Task: estimate the r²SCAN result for intermetallic Cu3Ga (space group Pm-3m, #221).
Answer: electronic density of states near the Fermi level (within about 0.2 eV) 0.277 states/eV per atom, average band velocity magnitude at E_F 11.32 10⁵ m/s, Hill shear modulus 48.02 GPa, VRH Young's modulus 130.1 GPa, C11 176.6 GPa and C12 134.7 GPa

Task: estimate the revTPSS result for intermetallic MnFeCo2Ni4 (space group Pmm2, #25) ((001) biaxial strain, ε = -4.5%).
Answer: electronic density of states near the Fermi level (within about 0.2 eV) 0.835 states/eV per atom, spin polarization around the Fermi energy -41.74 % and largest local magnetic moment (spin contribution) 3.168 μ_B

Task: estimate the HSE06 result for HfNb4 (space group C2/m) (on the lattice of TiNb4).
Answer: electronic density of states near the Fermi level (within about 0.2 eV) 1.006 states/eV per atom

Q: What does MS1 give for intermetallic IrCoAl2 (space group P4/mmm, #123) ((001) biaxial strain, ε = +1%)?
A: The electronic density of states near the Fermi level (within about 0.2 eV) is 0.217 states/eV per atom, the average band velocity magnitude at E_F is 6.056 10⁵ m/s, the spin polarization around the Fermi energy is 32.04 %, the largest local magnetic moment (spin contribution) is 0.629 μ_B, the strain energy is 3.103 meV/atom and the average of the two in-plane principal stresses (tension taken as positive) is 4.098 GPa.